Computed values

Formula & Case & Method & Remark & Result \\
\hline
a 5-layer stack of BN in Ab Ca Ab Bc Ca stacking & sites lettered from the bottom, anions in capitals & DFT (LDA) & not checked against measurements & perpendicular separation of neighbouring atomic planes across the gap between layers 1 and 2 from the bottom 3.224 Å; perpendicular separation of neighbouring atomic planes across the gap between layers 2 and 3 from the bottom 3.229 Å; perpendicular separation of neighbouring atomic planes across the gap between layers 3 and 4 from the bottom 3.233 Å; perpendicular separation of neighbouring atomic planes across the gap between layers 4 and 5 from the bottom 3.228 Å \\
a stack of MoSe2, WSe2 and WSe2 (bottom to top) in AbA BaB CbC stacking & sites lettered from the bottom, anions in capitals, strained to a common lattice & optB86b-vdW & not checked against measurements & perpendicular separation of neighbouring atomic planes across the gap between layers 1 and 2 from the bottom 3.179 Å; perpendicular separation of neighbouring atomic planes across the gap between layers 2 and 3 from the bottom 3.198 Å \\